Calculated properties

W₂NbTaSe₈ in P6̄m2 by rev-vdW-DF2 → electronic DOS in a window of about ±0.4 eV centered on the Fermi energy 0.382 states/eV per atom
FeCd₂O₆, two-dimensional (2D) nanosheet by DFT (PBEsol) (remark: doubtful: the run may have ended in a false, metastable or unconverged electronic or spin state) → WF 7.81 eV
NbTaPdS₆, two-dimensional (2D) nanosheet by PW91 → electronic DOS in a window of about ±0.2 eV centered on the Fermi energy 0.166 states/eV per atom
Sb2S3 in C2/m, +3% biaxial strain in the (001) plane by PBE+D3(BJ) (remark: without LO-TO splitting) → highest Γ-point phonon frequency 312 1/cm
3R-WS₂ by SCAN → calculated E_gap 1.05 eV; vs experiment: optical gap 2.07 eV (3R)
Ce2HfO6 in Immm, +3% uniaxial strain along [100], other dimensions held by DFT (PBEsol) → mean distance to the closest neighbouring atom 2.235 Å, minimum first-shell coordination distance d_min of O 2.184 Å, distance from oxygen to the furthest atom in its first coordination sphere 2.820 Å
Sn₃In₃Au₂Ni₂ in P3m1, +1.6% biaxial strain in the (10-10) plane, other dimensions held by DFT (PBEsol) → mean distance to the closest neighbouring atom 2.653 Å, minimum first-shell coordination distance d_min of Au 2.629 Å, distance from gold to the furthest atom in its first coordination sphere 3.087 Å
wurtzite InAs in P6₃mc, -1.5% biaxial strain in the (0001) plane by revPBE → energy difference ΔE with respect to the unstrained lattice 4.989 meV/atom, average in-plane stress (tensile positive) -1.633 GPa
anatase-type ZrO₂ by rigid-ion Morse (force field) → energy relative to the fluorite phase 30.47 meV/atom
PbSnBa₂O₆ in P4/mmm by SevenNet-l3i5 (machine-learned potential) (remark: without LO-TO splitting) → highest Γ-point phonon frequency 593 1/cm
HfGe₂SiO₈ in Cmm2 by DFT (PBE) (remark: doubtful: it includes the strain energy of another functional's geometry) → E_form -2.23 eV per atom
Pt₂SnS₆, two-dimensional (2D) nanosheet by DFT (PBEsol) → electron affinity (EA) 4.36 eV